DFT results

formula	case	theory	ionization energy [eV]
MgS	(001) film, about 10 Å thick	GGA-PBE	5.56